DFT results

compound & system & method & remark & result \\
\hline
amorphous Ga-Zn oxide (Ga:Zn = 1:1) & O atom (bonded to 2 Ga and 1 Zn at 1.84 to 2.00 Å), defect-free, quenched sample 1 & LAK on r2SCAN geometries & such values missed their lab check; a learned potential made the glass & C_Q (e²qQ/h) of ¹⁷O 5.39 MHz \\
Y-substituted wurtzite GaN (33.3% cation-site substitution) & Ga$_{32}$Y$_{16}$N$_{48}$ SQS (one configuration), (0001) film strained biaxially by +2%, homogeneous +P to -P or reverse switching through the layered hexagonal structure & LDA & not checked against measurements & energy barrier to polarisation reversal, ΔE$_b$ 241.9 meV per formula unit; reaction energy of polarization switching, E$_{final}$ − E$_{initial}$, without dopant rearrangement -0.3 meV per formula unit \\
methylated a-SiO$_2$ representing SiOCH, with surface densities of 2.8 nm⁻² for Si-CH$_3$ and 1.4 nm⁻² for OH & reaction [C4H7O2]* + Ru(EtCp)2 → EtCp* + [C4H7O2]Ru(EtCp) (Ru(EtCp)2 = bis(ethylcyclopentadienyl)ruthenium) at a full inhibitor layer of butanoic acid (bound by nPrCOOH + OH* → C4H7O2* + H2O; 0.7 per nm²), lateral cell area 1.45 nm², under 10 Pa of gas & transition-state theory on optB88-vdW//r2SCAN+rVV10 & not checked against measurements; a higher saddle may lie on the way; from a constrained structure, not a true saddle; one patch of a glass that a learned potential made; the slab may have a lower form; with estimated vibrations & log10 of the first-order rate constant for reaction of the adsorbed species, in s⁻¹, at 250 °C -14.0 \\
an isolated pair of neutral B and Ta atoms & lowest electronic state found, head-on collision, by centre-of-mass energy & scalar-relativistic CCSD(T) & not checked against measurements; lacks spin-orbit coupling, which matters here; less sure, as one determinant describes the pair poorly & apsis of the collision at 1 eV 1.498 Å; apsis of the collision at 3 eV 1.409 Å; apsis of the collision at 10 eV 1.256 Å \\
bare ($\bar{1}$11) surface of monoclinic ZrO$_2$ & O atom (bonded to H and C, and to Zr of the surface) of intact adsorbed acetic acid, adsorbate coverage of 0.75 per nm² & PBEsol ΔSCF on r2SCAN+rVV10 geometries & not checked against measurements; at best metastable, as a reacted form is lower & O 1s core-electron binding energy shift (ΔCEBE) relative to the O with bonded neighbours H and C in AcOH vapour -1.72 eV \\
pristine Cu(111) & ordered monolayer of the thiol C11H22S (R-SH → RS* + ½ H2, R = undec-10-enyl), 4.55 molecules per square nanometre, with 1 in the computational cell & rev-vdW-DF2 & not checked against measurements & bare-substrate work function 5.06 eV \\
H-passivated Si(100)-2×1 with each dimer atom bonded to one H & reaction Si-H* + SiH3(NSi2H6) → Si-NSi2H6* + SiH4, lateral cell area 1.18 nm², under 10 Pa of gas & transition-state theory on r2SCAN+rVV10 & this method missed its lab check on sticking probabilities; the saddle covers only part of the step; with estimated vibrations & log10 of the site-normalised net rate (s⁻¹) at 150 °C, parallel reactions not considered -17.7; log10 of the site-normalised net rate (s⁻¹) at 250 °C, parallel reactions not considered -14.7; log10 of the site-normalised net rate (s⁻¹) at 350 °C, parallel reactions not considered -12.6; log10 of the site-normalised net rate (s⁻¹) at 450 °C, parallel reactions not considered -11.1 \\
gaseous Mo(EtCp)2 & name: bis(ethylcyclopentadienyl)molybdenum & B2GP-PLYP-D3(BJ)//ωB97X-D3(BJ) & the singlet is spin-contaminated, so the true gap is probably about twice this & electronic energy of the singlet state with respect to the triplet state 0.26 eV \\
NH on clean C54-TiSi$_2$(001) & not dissociated, surface concentration 0.64E14 cm-2 & optB88-vdW & may include a relaxation of the slab itself; the thin slab distorts; the surface is metastable, as it has a lower form & closest bonding distance of adsorbate N to surface Si 1.84 Å \\
a-InGaZnO (In:Ga:Zn = 10:1:1) & In atom (neighbours O at 2.06, 2.08, 2.12 and 2.25 Å; H at 1.81 Å; nearest metal In at 3.14 Å; 1.81 Å from the defect) at an O vacancy holding one H (charge -1; as H on metal; the missing O was bonded to 4 In; nearest metals In at 2.2 Å, In at 2.2 Å, In at 2.2 Å, In at 2.3 Å and In at 3.6 Å) & r2SCAN & such values missed their lab check, which had only other elements; a learned potential made the glass; it may ionize in a larger cell; metals trap two of the electrons, and in HSE06 such forms are almost never as stable as charge +1; the sign means little, as η is near 1 & indium-115 quadrupolar coupling C_Q -119 MHz; asymmetry parameter η of the electric field gradient tensor 0.95 \\
aqueous oxidation of the Si-B bond of SiH2(OH)-BH3⁻ (a cluster model of boron-doped silicon) by H2O2 & 3 extra explicit waters, c(etchant) = 1 mol/L, oxidation in one step & ωB97M-V/SMD//B3LYP-D4 & this method missed its lab check; B3LYP-D4 and ωB97M-V disagree, so the saddle may be misplaced; probably too high, as this functional overestimates saddles with a long O-O bond & gas-phase electronic energy component of the Gibbs free energy of activation at 25 °C -22.9 kJ/mol; implicit solvation contribution to the free energy barrier at 25 °C 111.3 kJ/mol; vibrational zero-point term in the activation Gibbs energy at T = 25 °C 4.5 kJ/mol; thermal enthalpy part of the Gibbs energy barrier at 25 °C -1.8 kJ/mol; −TΔS contribution to ΔG‡ at 25 °C 52.6 kJ/mol \\
gas-phase reaction SiH3(NHEt) → SiH3 + NHEt & - & a collision-limit estimate on r2SCAN-D4//PBE0-D3(BJ) & not checked against measurements & maximum possible log10 k∞ at 200 °C, k∞ in s⁻¹ -22.0; maximum possible log10 k∞ at 300 °C, k∞ in s⁻¹ -15.0; maximum possible log10 k∞ at 400 °C, k∞ in s⁻¹ -10.0 \\